Computed values

Compound  Symmetry  Case  Functional  Remark  Result
OH-terminated α-cristobalite SiO2(101) with 4.9 single Si-OH groups per nm²  -  band of the O-H stretch of weakly hydrogen-bonded OH bonded to Hf and Si (one mode per cell) at the reacting site after the step O-HfI3* + H2S → O-HfI2(SH)* + HI (earlier: HfI4 binds at O-H and loses I as HI), 1.6 nm² surface cell  rev-vdW-DF2  not checked against measurements; the product may have lower forms  infrared band strength per cell for out-of-plane polarisation 0.3 km/mol
amorphous In-Zn mixed oxide with a molar In-to-Zn ratio of 2:1  -  O atom (bonded to 2 In and 2 Zn; 2.89 Å from the defect) at interstitial H (charge -1; as H on metal; nearest metals Zn at 1.6 Å, Zn at 1.8 Å, Zn at 2.9 Å, In at 2.9 Å and In at 3.1 Å)  HSE06 on r2SCAN geometries  such values missed their lab check; a learned potential made the glass; usually not the lowest form at this charge  ¹⁷O C_Q 1.79 MHz
the reaction Co(CH2CHCH2)(CO)3* → Co(CH2CHCH)(CO)3* + H* on Si-terminated CoSi2(111) precovered with 6.1 Co per nm²  -  1.49 nm² cell  harmonic transition-state theory on r2SCAN+rVV10//rev-vdW-DF2  the same calculation in rev-vdW-DF2 missed its lab check on clean surfaces' barriers; a bond is so stretched that an adsorbate may be little more than its pieces; may include the slab's own magnetism; may be too fast, as any rise to the separated fragments isn't counted; further bonds break past the saddle  log₁₀ of the forward rate constant kf (s⁻¹) at 200 °C -1.6; log₁₀ of the forward rate constant kf (s⁻¹) at 300 °C 1.0; log₁₀ of the forward rate constant kf (s⁻¹) at 400 °C 2.8
amorphous In-Ga-Zn-O (In:Ga:Zn = 2:3:1)  -  O atom (bonded to 1 In, 1 Ga and 2 Zn; 3.07 Å from the defect) at an O vacancy (charge 0; the missing O was bonded to 2 Ga and 1 Zn; nearest metals Ga at 1.6 Å, Ga at 1.7 Å, Zn at 2.7 Å, Ga at 3.4 Å and Zn at 3.5 Å)  LAK on r2SCAN geometries  such values missed their lab check; a learned potential made the glass  ¹⁷O C_Q 1.74 MHz
beta-Ga2O3  C2/m, #12  defect pair of substitutional C on the O site and H in an interstitial position, O site type: 3 × Ga at mean 1.91 Å, spin polarization 1 μB at q = 0 and 0 μB at q = -1  r2SCAN  one charge is never the lowest (negative U); the host also self-traps holes; such values missed their lab check  emission bandwidth at 0 K for hole capture by a center of charge -1 0.50 eV
amorphous In-Ga-Zn-O (In:Ga:Zn = 10:1:1)  -  O atom (bonded to 2 In and 1 Zn; 3.26 Å from the defect) at an O vacancy (charge 0; the missing O was bonded to 3 In and 1 Zn; nearest metals In at 2.1 Å, In at 2.1 Å, Zn at 2.6 Å, In at 2.9 Å and Zn at 3.7 Å)  LAK on r2SCAN geometries  such values missed their lab check; a learned potential made the glass  ¹⁷O C_Q -4.86 MHz
bare (110)-oriented molybdenum surface  -  C atom (in C11H13Hf; bonded to H, 2 C and Hf; one of 9 alike) of reacted HfCp2Me2 (split into C11H13Hf (on Mo) and CH3 (on Mo)), adsorption density 0.89 nm⁻²  PBEsol ΔSCF on r2SCAN+rVV10 geometries  not checked against measurements; other products may be lower  core-level C 1s binding-energy shift (relative to C bonded to H, 2 C and Hf in gaseous HfCp2Me2, after adding the adsorbate-free surface's work function) -0.71 eV
CH3O adsorbate on Ru(0001) with a preadsorbed Me-amd density of 3.1 nm⁻²  -  1.59 nm² cell, Me-amd: N,N'-dimethylacetamidinate  rev-vdW-DF2  this method missed its lab check on clean surfaces  energy of formation from CH4(g), H2O(g) and H2(g) 1.08 eV
reaction Si2H6* → SiH3SiH2* + H* on Si-terminated IrSi(011) (axes b < a < c) precovered with 2.5 CH2CHCH2 per nm²  -  supercell area of 1.57 nm²  harmonic transition-state theory on rev-vdW-DF2  this method missed its lab check on clean surfaces' barriers; it may split as it lands; the saddle has no imaginary mode on a rigid slab; the saddle is mainly another motion than the bond's breaking  log₁₀ of the forward rate constant kf (s⁻¹) at 200 °C 9.8; log₁₀ of the forward rate constant kf (s⁻¹) at 300 °C 10.1; log₁₀ of the forward rate constant kf (s⁻¹) at 400 °C 10.3
CO/m-WO3(001) (clean surface)  -  not dissociated, surface concentration 0.92E14 cm-2  rev-vdW-DF2//r2SCAN+rVV10  -  ΔE_ads (negative means binding) -0.50 eV
SnO2 in non-crystalline form  -  reaction Sn-O + NH3 → Sn-NH2 + H-O of one molecule with one Sn-O bond, for one representative 2.06 Å Sn–O bond, attacked Sn coordinated by 5 O, leaving O by 3 Sn, at 119° and 131° to the breaking bond  transition-state theory on r2SCAN+rVV10  not checked against measurements; a learned potential made the glass; other bonds change too; no tunnelling or back reaction  log₁₀ A (pre-exponential factor A in s⁻¹, with zero-point correction, 25 °C) 15.4; log₁₀ A (pre-exponential factor A in s⁻¹, with zero-point correction, 400 °C) 14.1; log₁₀ A (pre-exponential factor A in s⁻¹, with zero-point correction, 900 °C) 13.8
PdCu  Pm-3m, #221  stretched along [111], otherwise unconstrained  RPBE  past the first instability in r2SCAN  true tensile stress σ at ε = 10% 12.0 GPa; true tensile stress σ at ε = 12.5% 13.2 GPa; true tensile stress σ at ε = 15% 13.9 GPa; true tensile stress σ at ε = 17.5% 14.3 GPa; true tensile stress σ at ε = 20% 14.4 GPa; true tensile stress σ at ε = 22.5% 14.2 GPa
selenium-doped InSb (F-43m) with a dopant concentration of 2.3×10²⁰ atoms/cm³ (1.56% of the antimony replaced)  -  charge-neutral periodic doping, cell fixed to the undoped r2SCAN+rVV10 lattice, dopant site symmetry -43m  r2SCAN  not checked against measurements  mean bond distance between the selenium atom and its first neighbours 2.791 angstrom; distance of Se from the ideal lattice position 0.00 angstrom; average distance from the original host atom to its nearest neighbors before substitution 2.824 angstrom
amorphous Ga-Zn mixed oxide with a molar Ga-to-Zn ratio of 1:2  -  O atom (bonded to 1 Ga and 3 Zn; 3.94 Å from the defect) at an O vacancy holding one H (charge +1; as H on metal; the missing O was bonded to 1 Ga and 3 Zn; nearest metals Ga at 1.8 Å, Zn at 2.3 Å, Zn at 2.4 Å, Zn at 2.5 Å and Zn at 3.6 Å)  HSE06 on r2SCAN geometries  such values missed their lab check; a learned potential made the glass  ¹⁷O C_Q -2.77 MHz
amorphous In-Ga-Zn-O (In:Ga:Zn = 1:1:2)  -  O atom (bonded to 1 In and 3 Zn; 3.36 Å from the defect) at interstitial H (charge +1; as a hydroxyl; nearest metals Zn at 2.4 Å, Zn at 2.4 Å, Zn at 2.5 Å, In at 2.7 Å and Zn at 2.8 Å)  r2SCAN  not checked against measurements; a learned potential made the glass; includes a lasting rearrangement of the glass; without the cell's charged background, about 0.2 eV higher per unit of positive charge; with the core hole its sign may differ  ΔEB(O 1s, initial state) with respect to the pristine-film O average -0.05 eV; initial-state O 1s core-level shift (CLS) from the same atom's binding energy in the pristine structure -0.35 eV
MoSi2  P6_222, #180  C40-type, [0001] tensile loading, transverse and shear stresses relaxed  r2SCAN  treated as a metal, though r2SCAN gives it a small gap; past the first instability in r2SCAN  volumetric strain at a tensile strain of 30% 20.9 %; volumetric strain at a tensile strain of 32.5% 22.9 %
bixbyite In2O3  Ia-3  Si on In's site next to interstitial O, charge +2, C1 symmetry, atom: the defect's Si, with 6 O as neighbours  r2SCAN  -  maximum eigenvalue of the atom's 3×3 on-site Hessian block (all other atoms frozen) 30.9 eV/Å²; middle eigenvalue of the on-site force-constant matrix with all other atoms held fixed 19.1 eV/Å²; self-force constant along the softest principal axis with the rest of the lattice frozen 16.1 eV/Å²
SiO2/Si(110)  -  O atom (bonded to 1 P at 1.61 Å and 1 Si at 1.63 Å with an angle of 153°; bonded to the added P; 1.8 Å into the amorphous SiO2 from the interface) at a Si dangling bond (backed by two O and one Si) with P in place of the Si (charge 0; 1.5 Å into the amorphous SiO2 from the interface) in a stack  r2SCAN ΔSCF on HSE06 geometries  atoms' shifts narrowly missed their lab check; one small model of the interface  O 1s binding energy shift with respect to the same atom without the defect 0.14 eV
AlCu3  Pmmn, #59  unsupported (001) film with a thickness of 0.89 nm, made, with b longer than a, 8 atomic layers, Al/Cu-terminated top and bottom, cleaved 0.77 Å above the next Cu layer, 300 K, current flowing along [010]  PBEsol on rescaled r2SCAN geometries  not checked against measurements  ballistic electrical conductance per unit width with a rigid -0.2 eV shift of the Fermi level 10.7 G₀/nm; ballistic electrical conductance per unit width with a rigid -0.1 eV shift of the Fermi level 9.85 G₀/nm; ballistic electrical conductance per unit width with a rigid +0.1 eV shift of the Fermi level 10.0 G₀/nm; ballistic electrical conductance per unit width with a rigid +0.2 eV shift of the Fermi level 10.8 G₀/nm
Ge(100)-(2×1), with one I on each dimer atom  -  etch step (*Ge)2(*GeI)GeI + HCl(g) → (*Ge)2GeICl + *GeHI (HCl breaking the Ge-Ge dimer bond), 1.28 nm² cell  r2SCAN+rVV10  -  zero-point vibrational energy (ZPVE) correction to the barrier height from the adsorbed state -0.06 eV; transition-state ZPVE relative to that of the separated reactants -0.04 eV; ZPE correction to the reactant adsorption energy 0.02 eV; ΔE_ZPE for forming the product from the separated reactants 0.04 eV
gas-phase dissociative ionization e⁻ + SnCl2(PMe3) → SnCl(PMe3) + Cl⁺ + 2 e⁻  -  -  CCSD(T)//ωB97X-D3(BJ)  not checked against measurements  thermochemical threshold at 0 K 16.89 eV
Ni/Si-terminated NiSi(010) with one Si atom in the outermost plane replaced by S  -  indexed with b < a < c  BEEF-vdW on rescaled rev-vdW-DF2 geometries  the same calculation in rev-vdW-DF2 missed its lab check on pure metals  substitution energy of S for Si (S referenced to gas-phase H2S minus H2, Si to solid Si) -0.70 eV; ΔE_seg (this site minus the equivalent site at 5.0 Å depth) -1.78 eV
MnCl2(10-14)  -  reaction Mn* + 2 Cl* + NMe3(g) → Mn vacancy + MnCl2(NMe3)(g) at a top Mn atom (originally bonded to 5 Cl), 1.58 nm² supercell  ωB97M-V//r2SCAN+rVV10  not checked against measurements  net reaction energy per atom removed 1.84 eV
an adlayer of CH3O on Rh(100)  -  1.16 nm² cell  rev-vdW-DF2  a forced packing, past saturation  work function for an areal density of 11.2 adsorbates per nm² 3.54 eV; layer-averaged Bader charge of the adsorbates at a surface density of 11.2 nm⁻² -0.43 e